Computed values

With PBEsol, we obtain for Sn5/Rh(111) (lowest in energy among the heaped or upright isomers) a closest Sn···Sn contact within the cluster of 3.05 Å, a shortest interatomic distance to Rh in the surface of 2.55 Å, a net Bader charge of the cluster of 1.67 e, a cluster-projected net spin moment, Hirshfeld scheme of 0.0 μ_B and an adhesion energy relative to the free cluster frozen in its supported geometry (positive = bound) of 11.81 eV.